Q: What does HSE06, on the structure from r2SCAN give for La2Zr2O7 pyrochlore?
A: The ε∞ (HSE06) is 4.18.

Task: estimate the HSE06, on the structure from r2SCANh result for KNbS5 (space group P21/c).
Answer: ε∞ (HSE06) 5.32

Q: What does HSE06, on the structure from r2SCAN+rVV10 give for SrSn2O3 (space group Pnma)?
A: The ε∞ (HSE06) is 4.92.

Q: What does HSE06, on the structure from r2SCAN give for γ-TaON?
A: The ε∞ (HSE06) is 6.14.

Task: estimate the HSE06, on the structure from r2SCANh result for AgZn2BO4 (space group I-42m).
Answer: ε∞ (HSE06) 3.91

Q: What does HSE06, on the structure from r2SCAN give for Sr2HfO4 (space group P42/ncm)?
A: The ε∞ (HSE06) is 3.58.

Q: What does HSE06, on the structure from r2SCAN+rVV10 give for PbS (space group Pnma)?
A: The ε∞ (HSE06) is 11.01.
Experimentally, PbS (cubic, Fm-3m) has an electronic permittivity of 17.

Task: estimate the HSE06, on the structure from r2SCAN result for rhombohedral BaTiO3.
Answer: ε∞ (HSE06) 4.85
As measured, BaTiO3 (P4mm) has an electronic permittivity of 5.76 (square of refractive index).

Q: What does HSE06, on the structure from r2SCAN give for KReO4 (space group I41/a)?
A: The ε∞ (HSE06) is 2.59.

Task: estimate the HSE06, on the structure from r2SCAN+U result for LiTiVO4 (space group P43).
Answer: ε∞ (HSE06) 4.52

Task: estimate the HSE06, on the structure from r2SCAN result for BaZr2O5 (space group Cmcm).
Answer: ε∞ (HSE06) 3.86

Q: What does HSE06, on the structure from r2SCAN+rVV10 give for BiScSe3 (space group P21/m)?
A: The ε∞ (HSE06) is 9.61.

Q: What does HSE06, on the structure from r2SCAN+rVV10 give for CaTi2O5 (space group Pbam)?
A: The ε∞ (HSE06) is 4.43.

Q: What does HSE06, on the structure from r2SCAN give for SrSi6N8 (space group Imm2)?
A: The ε∞ (HSE06) is 4.19.

Q: What does HSE06, on the structure from r2SCAN+rVV10 give for BaGa2As2 (space group P21/c)?
A: The ε∞ (HSE06) is 11.13.

Q: What does HSE06, on the structure from r2SCAN give for GaAl3O6 (space group R-3)?
A: The ε∞ (HSE06) is 3.23.

Task: estimate the HSE06, on the structure from r2SCAN+rVV10 result for BiSbTe3 (space group R3m).
Answer: ε∞ (HSE06) 27.32

Task: estimate the HSE06, on the structure from r2SCAN result for Ba2CaO3 (space group P-3m1).
Answer: ε∞ (HSE06) 3.65

Q: What does HSE06, on the structure from r2SCAN+U give for Fe3CrV4O16 (space group P2/m)?
A: The ε∞ (HSE06) is 4.71.

Task: estimate the HSE06, on the structure from HSEsol result for Sr2OTe (space group P4/nmm).
Answer: ε∞ (HSE06) 4.69

Q: What does HSE06, on the structure from r2SCAN+rVV10 give for Be2Si2As3P (space group C2)?
A: The ε∞ (HSE06) is 9.11.

Q: What does HSE06, on the structure from r2SCAN0 give for cubic Sc2O3 (space group Ia-3)?
A: The ε∞ (HSE06) is 3.93.
As measured, it has an electronic permittivity of 3.96 (square of refractive index).

Task: estimate the HSE06, on the structure from r2SCAN result for Hf3SnO8 (space group P2).
Answer: ε∞ (HSE06) 4.08

Q: What does HSE06, on the structure from r2SCAN give for ordered Ba0.5Ca0.5Ga2O4 (space group Imm2)?
A: The ε∞ (HSE06) is 3.17.

Task: estimate the HSE06, on the structure from r2SCAN+rVV10 result for CdSiAsP (space group Cc).
Answer: ε∞ (HSE06) 9.72

Q: What does HSE06, on the structure from r2SCAN+rVV10 give for ZnAlSbTe (space group R3m)?
A: The ε∞ (HSE06) is 8.64.

Task: estimate the HSE06, on the structure from r2SCAN result for huanzalaite (MgWO4).
Answer: ε∞ (HSE06) 3.93

Q: What does HSE06, on the structure from r2SCAN give for Ca4TiN4 (space group P-1)?
A: The ε∞ (HSE06) is 5.26.

Q: What does HSE06, on the structure from r2SCAN give for Rb2TeF7 (space group C2/c)?
A: The ε∞ (HSE06) is 2.26.

Task: estimate the HSE06, on the structure from r2SCAN+U result for Bi2FeGaO6 (space group P1).
Answer: ε∞ (HSE06) 5.14

Task: estimate the HSE06, on the structure from r2SCAN+rVV10 result for chalcopyrite LiAlTe2.
Answer: ε∞ (HSE06) 5.55

Task: estimate the HSE06, on the structure from r2SCAN+rVV10 result for CuAu-ordered GaSb0.5As0.5.
Answer: ε∞ (HSE06) 12.66